First-principles data

Rh (metallic rhodium) (space group Fm-3m, no. 225), free-standing (100) nanofilm (thickness 1.14 nm), 6 atomic layers thick, top surface covered by an ordered nitrogen overlayer at 6.9 atoms nm⁻² | r2SCAN (remark: not checked against measurements) | energy of adsorption per nitrogen atom from 1/2 N2, negative when bound, neglecting zero-point vibrations -0.56 eV
Ru (space group P63/mmc), free-standing 1.17 nm thick (10-10) film, 10 atomic layers, both faces Ru-terminated and cut 0.78 Å above the next layer, with 8.7 N atoms/nm² adsorbed in an ordered layer on the top face | RPBE on rescaled r2SCAN geometries (remark: not checked against measurements) | energy of adsorption per nitrogen atom from 1/2 N2, negative when bound, neglecting zero-point vibrations -0.09 eV
CoSi2 (cobalt disilicide) (space group Fm-3m, no. 225), free-standing (111) nanofilm (thickness 1.84 nm), 18 atomic planes, both surfaces ending in Si 0.77 Å above the adjacent Co plane as cut, ordered N overlayer adsorbed on the upper surface at a coverage of 8.2 atoms nm⁻² | r2SCAN (remark: not checked against measurements; the adsorbed layer is unstable against desorbing as molecules) | energy of adsorption per nitrogen atom from 1/2 N2, negative when bound, neglecting zero-point vibrations 1.25 eV
Mo (molybdenum) (space group Im-3m, no. 229), free-standing (100) nanofilm (thickness 0.63 nm), 4 atomic layers thick, top surface covered by an ordered nitrogen overlayer at 10.1 atoms nm⁻² | PBEsol on rescaled r2SCAN geometries (remark: not checked against measurements) | energy of adsorption per nitrogen atom from 1/2 N2, negative when bound, neglecting zero-point vibrations -2.11 eV